crystal  space group  method  V/N [Å³ per atom]
Ag4Hg3ZnAu4O16  P-4  r2SCAN+rVV10  12.5
BaLaAgO2  No. 63  r²SCAN  25.6